Simulation summary

formula	case	theory	remark	result
fcc Ir(111) / one sheet of graphene / fcc Ir(111) junction	listed from the bottom up, matched at 13:16:13 surface cells, strained by up to 0.2%, each crystal's close-packed rows turned from the last one's by 14° then 14°, the two leads aligned, taking the sheet's zigzag rows	r²SCAN+rVV10	an idealized interface; a layer is distorted or partly rebuilt; a lower structure may exist	net Bader charge per area of the lower Ir 0.9 e/nm²; net Bader charge per area of the graphene -1.8 e/nm²; net Bader charge per area of the upper Ir 0.9 e/nm²
fcc-Ir(111)/rs-TiN(001)/fcc-Ir(111) with a 6-atomic-layer TiN film	lowest layer named first, shared in-plane supercell holding 16:11:16 surface cells, peak strain 2.4%, angle between close-packed rows across the lower interface 4°, across the upper 4°, metal on the two sides in twinned orientations	r²SCAN	an idealized interface	net Bader charge per area of the lower Ir -3.8 e/nm²; net Bader charge per area of the TiN 7.5 e/nm²; net Bader charge per area of the upper Ir -3.8 e/nm²